DFT results

Ba6Si2O (space group P21/c) / r2SCAN / second-order elastic constant C46 0.6 GPa